Computed values

Within r2SCAN, LiZrGe in P4/nmm, tetragonal is found to have a net moment of 0.0 μB per atom. Within r2SCAN, a (010)-oriented surface of ordered Ta0.2Nb0.8C in Immm, orthorhombic is found to have a surface energy of 1.6 J/m². A (110)-oriented surface of LaRu4B4 in P4_2/n, tetragonal was studied in r2SCAN, where its adsorption energy of whole H2O in r2SCAN equals -1.16 eV. Within r2SCAN+rVV10, Sb2TeI in R-3m is found to have a density of 5.76 g/cm³, an energy above competing phases of 25 meV/atom and a cohesive energy of 2.56 eV/atom. Within r2SCAN+rVV10, La5Sb4S in I4/m, tetragonal is found to have a density of 6.12 g/cm³, an energy above competing phases of 22 meV/atom, a cohesive energy of 5.23 eV/atom and a states at Fermi level of 0.26 per eV per atom. Ca4RhZr4Ge7O28 in P1 was studied in r2SCAN, where its energy of formation equals -2.6 eV per atom. Within G0W0 from r2SCAN, Ba3V4O13 in C2/c, monoclinic is found to have a calculated excess of the least direct gap over the band gap by G0W0, before the exciton of 0.05 eV. A Sn atom occupying a Te lattice site in GeAs4Te7 in P-3m1, trigonal was studied in the study of a defect (r2SCAN+rVV10, against HSE06's band edges), where its defect's formation energy in mid-gap, under the growth that favours it equals 0.51 eV. Within PBEsol, the (332) surface of Hf2Al in I4/mcm (remark: perhaps lowered by a distortion) is found to have a surface energy of 2.0 J/m². Zr8C4O3 in R-3m, rhombohedral was studied in r2SCAN, where its volume equals 13 Å³ per atom. chalcopyrite BeSnAs2 was studied in derived from a search for surface states (r2SCAN) (remark: may differ on a face or cut of like energy), where its share of the crystal's semilocal gap that the face keeps equals 57 %. Within HSE06, Sm2Ge2O7 in C2/m, monoclinic (remark: 4f levels left out) is found to have a calculated least direct gap of 5.73 eV.